Calculated properties

crystal; space group; case; functional; remark; result
Ni2CuSi; I4/mmm; -; PET-OMat-S (machine-learned potential); -; "elastic stiffness coefficient c44 100.3 GPa; Poisson's ratio from the Hill-averaged bulk and shear moduli 0.365; polycrystalline longitudinal sound velocity 5.899 km/s; speed of sound (shear waves, polycrystal) 2.718 km/s; Θ_D (elastic) 409.9 K"
Pd3TeSe5; P3m1; -; rVV10; -; enthalpy of formation -0.26 eV per atom
Ca2SnO4; Pbam; +1.5% biaxial strain in the (001) plane; PET-MAD-S 1.6 (machine-learned potential); -; "strain energy 4.591 meV/atom; average of the two in-plane principal stresses (tension taken as positive) 3.699 GPa"
InBN2; P-4m2; biaxially strained by +1.5% in the (110) plane; DFT-r2SCAN; -; "strain energy 4.856 meV/atom; average of the two in-plane principal stresses (tension taken as positive) 5.320 GPa"
Ag2Tl; Cm; -; DFT-PBEsol; -; enthalpy of formation 0.12 eV per atom
ordered Cd0.5Hg0.25Zn0.25S; R3m; -; Stillinger-Weber (force field); -; "G_VRH 35.00 GPa; aggregate Young's modulus Y (VRH) 90.53 GPa; elastic stiffness coefficient c11 125.6 GPa; elastic stiffness coefficient c12 47.69 GPa; elastic stiffness coefficient c13 45.69 GPa; elastic stiffness coefficient c33 127.5 GPa"
ordered Mg0.75Cd0.25Te0.25S0.75; R3m; -; DFT-r2SCAN; -; total (electronic + ionic) dielectric constant 7.4
Mg5ZnO6; P-4m2; -; DFT-HSE06; -; mean atomic volume 14.5 Å3/atom
KNa2TlBrCl3; Pm; biaxially strained by +3% in the (001) plane; DFT-HSE06; -; mean atomic volume 29.7 Å3/atom
Cu2InCoSe4; I-42m; -; DFT-r2SCAN; -; "density ρ 5.707 g cm⁻³; mean NN distance 2.411 Å; a 5.640 Å; c 11.28 Å; average nearest-neighbor distance at the 4-coordinate Co site 2.376 Å"
Al6P5As; P3m1; -; DFT-PBEsol; -; bulk modulus 84 GPa
Hg4MgZnSe4Te2; C222; -; DFT-PBEsol; -; mean atomic volume 28.9 Å3/atom
Zr6Ti4CuAg; I4/mmm; -; SCAN; -; density of electronic states g(E) within roughly 0.4 eV on either side of the Fermi level 1.100 states/eV per atom
ordered Ga0.75Al0.25P0.25As0.75; P3m1; biaxially strained by -1% in the (0001) plane; DFT-HSE06; without LO-TO splitting; highest Γ-point phonon frequency 390 1/cm
Cs2AlF5; P4/mmm; -; PET-MAD-S 1.6+D3(BJ) (machine-learned potential); -; "elastic stiffness coefficient c44 20.76 GPa; Poisson's ratio from the Hill-averaged bulk and shear moduli 0.266; polycrystalline longitudinal sound velocity 3.790 km/s; speed of sound (shear waves, polycrystal) 2.140 km/s; Θ_D (elastic) 259.5 K"
NaCd2GaS4; I-42m; -; DFT-r2SCAN; -; effective mass of electrons 0.21 m₀
BeCd3Te3S; Cm; -; WC; -; enthalpy of formation -0.44 eV per atom
Nb2W3Mo4; P-3m1; biaxially strained by -1% in the (0001) plane; HISS; -; "density of electronic states g(E) within roughly 0.2 eV on either side of the Fermi level 0.268 states/eV per atom; strain energy 4.382 meV/atom; average of the two in-plane principal stresses (tension taken as positive) -4.234 GPa"
Cu2Al2SeS3; C2; +1% uniaxial strain along [010]; DFT (LDA); -; "strain energy 0.388 meV/atom; tension-positive uniaxial stress 0.681 GPa"
Sc2InAlGa2N6; Pm; -; DFT-PBEsol; -; mean atomic volume 10.4 Å3/atom
Ba2Ca4HfO8; I4/mmm; -; r2SCAN+rVV10; -; harmonic mean of the directional hole effective masses 0.781 m₀
antifluorite Na2S; Fm-3m; -; PET-OMAD-S (machine-learned potential); without LO-TO splitting; highest Γ-point phonon frequency 199 1/cm
Si4C3Ge; P-43m; biaxially strained by +1% in the (001) plane; DFT-r2SCAN; -; "density of electronic states g(E) within roughly 0.2 eV on either side of the Fermi level 0.107 states/eV per atom; strain energy 2.463 meV/atom; average of the two in-plane principal stresses (tension taken as positive) 3.167 GPa"
Ir2PtNi; I-4m2; +1.5% biaxial strain in the (001) plane; DFT-HSE06; -; "density of electronic states g(E) within roughly 0.2 eV on either side of the Fermi level 0.882 states/eV per atom; mean carrier speed at the Fermi energy 4.367 10⁵ m/s; strain energy 9.582 meV/atom; average of the two in-plane principal stresses (tension taken as positive) 7.209 GPa"